Calculations on one Ta atom adsorbed on the Cu(100) slab with an applied equibiaxial tensile strain of 1.5% with transition-state theory on r2SCAN+rVV10 (remark: not checked against measurements; functionals disagree on its spin; the prefactor is assumed, and may be tenfold off) yield a rate per path of exchange with a surface atom (25 °C) of 360000 s⁻¹, a rate per path of exchange with a surface atom (100 °C) of 8.3e+06 s⁻¹, a rate per path of exchange with a surface atom (250 °C) of 3e+08 s⁻¹ and a rate per path of exchange with a surface atom (400 °C) of 2.2e+09 s⁻¹.